compound & space group & system & method & remark & result \\
\hline
H interstitial in amorphous In-Ga-Sn-Zn-O with atomic ratio In:Ga:Sn:Zn = 2:1:1:2 & - & independent structural model 3 with 145 atoms & r2SCAN & a learned potential made the glass; the activation energy is too high, to judge by measurements on In-Ga-Zn oxides & long-range migration barrier from the deepest site (charge +1) 1.03 eV \\
HfZrO4 & Pc & vacancy of O next to interstitial H, on the O site with 1 Hf + 2 Zr neighbours at a mean 2.11 Å, net spin 0 μB at charge +1 and 1 μB at charge 0 & HSE06 & one charge is never the lowest (negative U); the host also self-traps holes; such energies were too low in their lab check & vertical emission energy if radiative (hole capture at charge 0) 4.06 eV \\